When La2Sc2In2O (space group I4/mmm) is calculated with PBEsol, the formation energy from the elements is -1.24 eV atom⁻¹.

We ran LAK on AgCu$_{5}$ (space group P$\bar{3}$m1) and found that its D(E) averaged from about 0.2 eV below to about 0.2 eV above E$_{F}$ is 0.278 states/eV per atom.

When In$_{3}$AlB$_{8}$ (space group P6/mmm) is calculated with LDA, the D(E) averaged from about 0.4 eV below to about 0.4 eV above E$_{F}$ is 0.286 states/eV per atom.

We ran r2SCAN on NbN (space group Fm-3m) and found that its mass per unit volume is 8.274 g/cc, its mean NN distance is 2.206 Å, its a is 4.411 Å and its mean Nb-site bond distance (CN = 6) is 2.206 Å. When NbN (Fm-3m) is measured, the density is 8.4 g/cm³ (fcc, 298 K) and a = 4.39 Å (δ, cubic).

When ZrIrGa$_{5}$ (space group P4/mmm) is calculated with LDA, the D(E) averaged from about 0.2 eV below to about 0.2 eV above E$_{F}$ is 0.385 states/eV per atom.

When Sc$_{3}$Ag$_{3}$VSe$_{8}$ (space group R$\bar{3}$m) is calculated with PBEsol, the D(E) averaged from about 0.4 eV below to about 0.4 eV above E$_{F}$ is 0.379 states/eV per atom, the spin polarisation of the electronic states near the Fermi level is 63.47 % and the largest local spin magnetic moment μ$_{spin}$ is 1.358 Bohr magnetons.

We ran rev-vdW-DF2 on Sb$_{4}$Se$_{3}$ (space group R$\bar{3}$m) (biaxially strained by -1.5% in the (0001) plane) and found that its strain energy per atom is 3.129 meV per atom and its average in-plane stress (σ$_{xx}$ + σ$_{yy}$)/2 (tensile > 0) is -1.173 GPa.

We ran PBEsol+DMFT on NbB2 (space group P63/mmc) (on the lattice of WB2) and found that its theoretical energy gap is 0.00 eV. Experimentally, unstrained NbB2 (phase not stated) has a band gap of 0 eV (metallic, no gap).